Computed values

[TM] cubic intermetallic TaNiCo₄ in F4̄3m: magnetic moment per atom = 0.80 μB/atom
[AM05] CrMn2Ga in Fm-3m (remark: doubtful): magnetic moment per atom = 0.26 μB/atom